First-principles data

formula	symmetry	system	theory	result
InGaBSb3	Imm2	(100) surface, 8.3 Å film	r²SCAN	average nearest-neighbor distance 2.507 Å; vertical distance between the film's topmost and bottommost nuclei 6.788 Å; shortest interatomic distance 2.254 Å
CaMg2Cu4	-	(100) film, about 13 Å thick (on the ordered crystal's own axes)	HSE06	calculated band gap Eg 0.00 eV